With rev-vdW-DF2, we obtain for the reaction RhCl2* → RhCl* + Cl* on Rh(111) precovered with 15.9 Si per nm² (1.01 nm² cell) a r(Rh···Cl) of the scissile bond in the transition structure of 4.14 Å, a magnitude of the imaginary vibrational wavenumber at the saddle point, slab kept rigid of 67 1/cm, a net Bader charge on the adsorbate in the activated complex of -1.82 e and a ΔZPE‡ (forward) of -0.01 eV.